Calculated properties

Within DFT (PBEsol), neutral Si_Hf (site 2 of 2) in Hf₂GeSiO₈ in I4̄ (supercell of 24 atoms) is found to have a calculated largest Eg near the Fermi energy of 2.639 eV and a calculated electronic gap between occupied and empty levels of 2.639 eV.